When interstitial O in wurtzite AlN in P63mc (net spin 0 μB at charge 0 and 1 μB at charge -1) is calculated with DD-r2SCAN (remark: one charge is never the lowest (negative U); such values missed their lab check), the vertical photoionisation energy for electron release from charge state -1 is 5.15 eV and the vertical emission energy for recombination of a valence band hole with the defect in charge state -1 is 1.50 eV.
When Rh_{In} in cubic indium oxide (6-fold O-coordinated In site, mean distance 2.18 Å, total magnetic moment 2 μB for q = +2 and 1 μB for q = +1) is calculated with DFT (r2SCAN) (remark: the host also self-traps holes; such energies were too low in their lab check), the vertical photoionisation energy for hole release from charge state +2 is 0.71 eV.
When Sb_{Hf} in hafnon (hafnium silicate) (N↑ − N↓ equivalent to 1 μB at q = -2 and 0 μB at q = -3) is calculated with DFT (r2SCAN) (remark: one charge is never the lowest (negative U); a lower electronic state was found; such energies were too low in their lab check), the vertical photoionisation energy for electron release from charge state -3 is 2.86 eV and the vertical emission energy for recombination of a valence band hole with the defect in charge state -3 is 3.13 eV.
We ran HISS on N_{i} in HZO (HfZrO4) in #7 (N↑ − N↓ equivalent to 0 μB at q = +1 and 1 μB at q = 0) (remark: a lower electronic state was found; such values missed their lab check) and found that its vertical photoionisation energy for electron release from charge state 0 is 5.75 eV.
We ran DFT (r2SCAN) on the complex formed by a Cl atom occupying a C lattice site and a vanadium atom occupying a Si lattice site in 4H-silicon carbide (on the hexagonal C and hexagonal Si sites, magnetic moment 2 μB in the 0 charge state and 3 μB in the -1 state, metastable configuration at charge 0) (remark: the spin is unsure; depends on the cell's size; such energies were too low in their lab check) and found that its vertical photoionisation energy for electron release from charge state -1 is 0.65 eV and its vertical emission energy for recombination of a valence band hole with the defect in charge state -1 is 1.96 eV.
We ran DD-r2SCAN on the Ga_{Si}–Ga_{Si} center in diamond cubic silicon (N↑ − N↓ equivalent to 1 μB at q = -1 and 0 μB at q = -2) (remark: the pair isn't bound at some charges; such values missed their lab check) and found that its vertical photoionisation energy for electron release from charge state -2 is 0.46 eV, its vertical emission energy for recombination of a valence band hole with the defect in charge state -2 is 0.69 eV and its vertical photoionisation energy for hole release from charge state -1 is 1.10 eV.
When Sn on Zr's site in monoclinic ZrO2 in P21/c (net spin 0 μB at charge 0 and 1 μB at charge -1) is calculated with DFT (r2SCAN) (remark: one charge is never the lowest (negative U); such energies were too low in their lab check), the vertical photoionisation energy for electron release from charge state -1 is 1.31 eV.
We ran DFT (r2SCAN) on In_{P} in zinc-blende indium phosphide (N↑ − N↓ equivalent to 2 μB at q = 0 and 1 μB at q = -1) (remark: such energies were too low in their lab check) and found that its vertical photoionisation energy for electron release from charge state -1 is 0.46 eV, its vertical emission energy for recombination of a valence band hole with the defect in charge state -1 is 0.57 eV and its vertical photoionisation energy for hole release from charge state 0 is 1.01 eV.
We ran hybrid DFT (HSE06) on F_{O} in A-lanthanum oxide (at the O site with 6 La neighbors (average distance 2.73 Å), spin moment 1 μB in the 0 charge state and 0 μB in the -1 charge state, with the -1 charge state in a metastable structure) (remark: such energies were too low in their lab check) and found that its vertical photoionisation energy for electron release from charge state -1 is 0.92 eV.
When O_{i} in cubic yttrium oxide (N↑ − N↓ equivalent to 1 μB at q = +1 and 0 μB at q = 0) is calculated with HISS (remark: the host also self-traps holes; such values missed their lab check), the vertical photoionisation energy for hole release from charge state +1 is 2.99 eV.
When the In_{Hf}–Lu_{Hf} center in monoclinic hafnium oxide in #14 (N↑ − N↓ equivalent to 0 μB at q = 0 and 1 μB at q = -1) is calculated with DD-r2SCAN (remark: one charge is never the lowest (negative U); the host also self-traps holes; such values missed their lab check), the vertical photoionisation energy for hole release from charge state 0 is 6.24 eV.
We ran HISS on V_{Te} in zinc-blende cadmium telluride (N↑ − N↓ equivalent to 1 μB at q = +1 and 0 μB at q = 0) (remark: one charge is never the lowest (negative U); such values missed their lab check) and found that its vertical photoionisation energy for electron release from charge state 0 is 1.75 eV and its vertical emission energy for recombination of a valence band hole with the defect in charge state 0 is 0.10 eV.
When Mn_{Ti} in anatase titanium dioxide in #141 (N↑ − N↓ equivalent to 2 μB at q = +1 and 3 μB at q = 0) is calculated with DD-r2SCAN (remark: the same atoms are lower as another defect; the spin is unsure; may be a broken-symmetry spin state; the host also self-traps holes; such values missed their lab check), the vertical photoionisation energy for hole release from charge state +1 is 2.28 eV.
When P on Si's site next to P on Si's site in α-quartz SiO2 in P3221 (net spin 1 μB at charge -1 and 0 μB at charge -2, in a metastable form at charge -2) is calculated with hybrid DFT (HSE06) (remark: one charge is never the lowest (negative U); it has rearranged away from the named sites; such energies were too low in their lab check), the vertical photoionisation energy for electron release from charge state -2 is 3.61 eV and the vertical emission energy for recombination of a valence band hole with the defect in charge state -2 is 4.22 eV.
We ran hybrid DFT (HSE06) on the V_{In}–H_{i} center in IGZO (InGaZnO4) in #10 (cation-ordered model, 6-fold O-coordinated In site, mean neighbour distance 2.19 Å, spin moment 1 μB at charge +1 and 0 μB at charge 0) (remark: one charge is never the lowest (negative U); such energies were too low in their lab check) and found that its vertical photoionisation energy for electron release from charge state 0 is 2.99 eV and its vertical photoionisation energy for hole release from charge state +1 is 2.99 eV.
We ran hybrid DFT (HSE06) on C_{Si} in beta-silicon nitride in #176 (N↑ − N↓ equivalent to 0 μB at q = 0 and 1 μB at q = -1) (remark: one charge is never the lowest (negative U); such energies were too low in their lab check) and found that its vertical photoionisation energy for electron release from charge state -1 is 3.15 eV and its vertical emission energy for recombination of a valence band hole with the defect in charge state -1 is 2.62 eV.
When Ca on Ga's site next to interstitial H in beta-Ga2O3 in C2/m (on the Ga site with 6 O neighbours at a mean 2.00 Å, net spin 1 μB at charge +1 and 0 μB at charge 0) is calculated with DD-r2SCAN (remark: the host also self-traps holes; such values missed their lab check), the vertical photoionisation energy for hole release from charge state +1 is 2.72 eV.
When C_{O} in cassiterite (tin dioxide) (N↑ − N↓ equivalent to 0 μB at q = 0 and 1 μB at q = -1) is calculated with hybrid DFT (HSE06) (remark: one charge is never the lowest (negative U); a lower electronic state was found; such energies were too low in their lab check), the vertical photoionisation energy for electron release from charge state -1 is 1.58 eV and the vertical emission energy for recombination of a valence band hole with the defect in charge state -1 is 1.29 eV.
We ran DFT (r2SCAN) on N_{O} in rutile germanium dioxide (N↑ − N↓ equivalent to 0 μB at q = +5 and 1 μB at q = +4, higher-lying local minimum at q = +4) (remark: it has rearranged away from the named sites; the same atoms are lower as another defect; an unsure charge correction; such energies were too low in their lab check) and found that its vertical photoionisation energy for electron release from charge state +4 is 2.48 eV.
We ran HISS on F on O's site in θ-Al2O3 in C2/m (on the O site with 3 Al neighbours at a mean 1.79 Å, net spin 0 μB at charge +1 and 1 μB at charge 0, in a metastable form at charge +1) (remark: one charge is never the lowest (negative U); such values missed their lab check) and found that its vertical photoionisation energy for electron release from charge state 0 is 4.01 eV and its vertical emission energy for recombination of a valence band hole with the defect in charge state 0 is 3.83 eV.
When Si on As's site next to a vacancy of As in zinc-blende GaAs in F-43m (net spin 0 μB at charge 0 and 1 μB at charge -1) is calculated with HISS (remark: one charge is never the lowest (negative U); such values missed their lab check), the vertical photoionisation energy for electron release from charge state -1 is 0.80 eV and the vertical emission energy for recombination of a valence band hole with the defect in charge state -1 is 0.92 eV.
We ran DD-r2SCAN on Ni_{Mg} in rock-salt magnesium oxide (N↑ − N↓ equivalent to 2 μB at q = 0 and 1 μB at q = -1) (remark: such values missed their lab check) and found that its vertical photoionisation energy for electron release from charge state -1 is 2.95 eV, its vertical emission energy for recombination of a valence band hole with the defect in charge state -1 is 5.67 eV and its vertical photoionisation energy for hole release from charge state 0 is 8.61 eV.